## Ni8La16O33 (space group I-4)
r²SCAN results
bulk modulus K: 131 GPa